Calculated properties

## rhombohedral Lu2PBi [R-3m]
PBE results
density of electronic states g(E) within roughly 0.4 eV on either side of the Fermi level: 0.320 states/eV per atom

## SnZnTe2, atomically thin sheet
r2SCAN+D3(BJ) results
remark: doubtful
ionisation energy: 5.9 eV

## hexagonal WCrN2 [P63/mmc]
PBEsol results
enthalpy of formation: -0.6 eV per atom

## NbSF2 [P4/mmm]
PBE results
remark: doubtful
density of electronic states g(E) within roughly 0.4 eV on either side of the Fermi level: 0.476 states/eV per atom

## rhombohedral PdRh [R-3m], 1 + 1 superlattice
PBE results
density of electronic states g(E) within roughly 0.4 eV on either side of the Fermi level: 1.631 states/eV per atom
ħω_p (directional average): 7.790 eV
basal-plane Drude plasma energy ħω_p: 7.679 eV
ħω_p,c: 8.005 eV
mean ρ0 × λ over crystal directions: 3.938 10⁻¹⁶ Ω m²
ρλ figure of merit for basal-plane transport: 4.020 10⁻¹⁶ Ω m²

## HfSn3Se4S4 [R3m], 1 + 1 superlattice
LAK results
remark: doubtful: it includes the strain energy of another functional's geometry
enthalpy of formation: -0.7 eV per atom

## orthorhombic Ti2TaVMo2 [Imm2], 1 + 1 superlattice
PET-OMAD-S (machine-learned potential) results
B0: 171 GPa

## tetragonal InLiO [P4/mmm]
PBE results
calculated electronic band gap: 0.0 eV